DFT results

## formation of CrO(CH₃O)(OH)Cl₂ from CrO₂Cl₂ and CH₃OH via gas-phase addition
ωB97X-D3(BJ) results
Hirshfeld charge on the Cr in the first reactant: 0.70 e
H-O distance (reacting bond in the second reactant): 0.96 Å
H-O Mayer bond order (reacting bond in the second reactant): 0.98

## reaction Hf(N(CH3)2)(Cp)* → Hf(Cp)* + N(CH3)2* on Si-terminated HfSi(210) (axes b < c < a)
r²SCAN+rVV10//rev-vdW-DF2 results
remark: the same calculation in rev-vdW-DF2 missed its lab check
activation barrier from the adsorbed reactant: 1.72 eV

## amorphous phase of InGaZnO₄ (3 K/ps quench), O atom (of those within 4 Å) whose 1s level changes most at an O vacancy (charge 0)
r²SCAN with half a core hole results
remark: such values missed their lab check; a learned potential made the glass; some sites include a lasting rearrangement of the glass
shift of the onset of the O K-edge absorption (relative to the same atom without the defect, mean over 16 sites): -0.44 eV
shift of the onset of the O K-edge absorption (relative to the same atom without the defect, lowest of 16 sites): -1.02 eV
shift of the onset of the O K-edge absorption (relative to the same atom without the defect, highest of 16 sites): 0.13 eV
scatter (1σ) of the shift of the onset of the O K-edge absorption (over 16 sites): 0.37 eV
shift of the onset of the O K-edge absorption (relative to the same atom without the defect, mean over the 3 sites where it's bonded to 2 Ga and 2 Zn): -0.50 eV
shift of the onset of the O K-edge absorption (relative to the same atom without the defect, mean over the 5 sites where it's bonded to 1 In, 1 Ga and 1 Zn): -0.65 eV

## 3C-SiC in F-43m, Al on C's site, charge +1, 2 unpaired electrons, no free-carrier scattering, 1e20 defects/cm³
PBEsol (partly with r²SCAN force constants) + T-matrix and Boltzmann transport results
remark: the same calculation in r2SCAN missed its lab check on dopants that give free carriers; leaves out scattering by the defect's spin or reorientation; rough, as its electronic state depends on the k-points; sensitive to a small gap between the defect's levels
mean phonon-defect scattering rate from the mass change alone (2 THz): 0.022 ns⁻¹
mean phonon-defect scattering rate from the mass change alone (3 THz): 0.12 ns⁻¹
mean phonon-defect scattering rate from the mass change alone (4 THz): 0.45 ns⁻¹
mean phonon-defect scattering rate from the mass change alone (6 THz): 3.6 ns⁻¹
mean phonon-defect scattering rate from the mass change alone (8 THz): 17 ns⁻¹
mean phonon-defect scattering rate from the mass change alone (12 THz): 9.2 ns⁻¹

## aqueous cleavage of the B-N bond of B(OH)2-NHBH2 (a cluster model of boron nitride) by water (helped by H3PO4), microsolvated by 3 extra waters, 1 mol/L etchant, associative route
ωB97M-V/SMD//B3LYP-D4 results
remark: this method missed its lab check
electronic energy of the reactant complex relative to the separated reactants: -33.7 kJ/mol
electronic energy of the first transition state relative to the separated reactants (B-O forms): 2.1 kJ/mol
electronic energy of the first intermediate relative to the separated reactants (adduct): -6.9 kJ/mol
electronic energy of the second transition state relative to the separated reactants (2 H transfers): 44.9 kJ/mol
electronic energy of the second intermediate relative to the separated reactants (adduct): 0.7 kJ/mol
electronic energy of the third transition state relative to the separated reactants (B-N breaks): 1.2 kJ/mol

## alpha-Al2O3 in R-3c, Re on Al's site, charge +1, 3 unpaired electrons, no free-carrier scattering, 1e20 defects/cm³, averaged over directions
PBEsol (partly with r²SCAN force constants) + T-matrix and Boltzmann transport results
remark: the same calculation in r2SCAN missed its lab check on dopants that give free carriers; the defect's scattering is probably a little low; leaves out scattering by the defect's spin or reorientation; may not be converged in the phonon mesh
lattice thermal conductivity at 300 K (free paths limited by boundaries to 20 nm): 10.2 W/(m K)
lattice thermal conductivity at 300 K (free paths limited by boundaries to 100 nm): 14.8 W/(m K)
lattice thermal conductivity at 300 K (free paths limited by boundaries to 1000 nm): 20.2 W/(m K)

## clean Si(001)-2×1, band of the antisymmetric deformation of SnH3 bonded to Si (2 modes per cell) at the reacting site after the step SnH4(g) → SnH3* + H* (at the two atoms of one dimer (bare Si and bare Si)), 2.4 nm² cell
PBEsol results
remark: not checked against measurements; the product may have lower forms
infrared intensity (per cell, field normal to the surface): 7.8 km/mol

## the Al-terminated θ-CuAl2(110) / 6 atomic planes of rock-salt TiN(001) / Al-terminated θ-CuAl2(110) junction, listed from the bottom up, matched at 5:12:5 surface cells, strained by up to 2.8%, each crystal's close-packed rows turned from the last one's by 16° then 16°
RPBE results
remark: the same calculation in r2SCAN missed its lab check; an idealized interface; a lower structure may exist
work of adhesion (between the TiN and the upper CuAl2): 0.71 J/m²

## T-phase (P42/nmc) ZrO₂ (101) film with 5 layers of metal ions and vacuum on both sides, planes indexed using lattice constants 3.6, 3.6, 5.2 Å, after adsorption of 1 HCl on each face of the 45 Å² cell
PBEsol on r²SCAN+rVV10 geometries results
remark: not checked against measurements; sensitive to the arrangement of H
magnitude of the difference between its faces' vacuum levels: 0.01 eV

## amorphous Si₂₈B₆P₄O₇₅ (BPSG, 3 B : 2 P : 14 Si), one Kr atom, lowest-energy site in one cell, centered 3.06 Å from the nearest atom of the pristine glass, shortest contact Kr–O 3.18 Å
PBE0-D3(BJ) on r²SCAN+rVV10 geometries results
remark: not checked against measurements; the glass is a bond-switching model
solution energy (from the free gas, negative if bound): -0.25 eV

## the reaction Mo(N(CH3)2)2(NH2)* → Mo(N(CH3)2)2* + NH2* on Mo/N-terminated β-Mo2N(001)
r²SCAN+rVV10//rev-vdW-DF2 results
remark: this method puts whole depositions too far uphill
reaction energy (each species adsorbed separately): -0.20 eV

## OH-terminated amorphous SiO₂ (4.1 OH nm⁻²), reaction [C5H13O2Si]* + Ru(PhEt)(Et-chd) → [C5H13O2Si]Ru(PhEt)* + Et-chd (Ru(PhEt)(Et-chd) = (1-ethyl-1,4-cyclohexadiene)(ethylbenzene)ruthenium) at a full inhibitor layer of trimethoxy(propyl)silane (bound by Si(nPr)(OMe)3 + H* → SiC5H13O2* + CH4O; 2.8 per nm²), 10 Pa gas pressure, 1.45 nm² cell
transition-state theory on rev-vdW-DF2//r²SCAN+rVV10 results
remark: not checked against measurements; crowded by its periodic images; from a constrained structure, not a true saddle; one patch of a glass that a learned potential made; the constraint may raise the top; the slab has a lower form; the true top may be higher; with estimated vibrations
Arrhenius activation energy of the reaction from the adsorbed state (250 °C): 3.10 eV
log10 of the rate constant of the reaction from the adsorbed state in s⁻¹ (250 °C): -16.8